First-principles data

triclinic KCdSbBr$_{3}$Cl$_{3}$ (space group P1) by SCAN+rVV10 (remark: doubtful: it includes the strain energy of another functional's geometry) → alloy formation enthalpy from the P312 parent compounds KCdSbCl$_{6}$ and KCdSbBr$_{6}$ -2.105 meV atom⁻¹